Task: estimate the DFT (PBEsol) result for B2 Mo0.5W0.5.
Answer: B0 304 GPa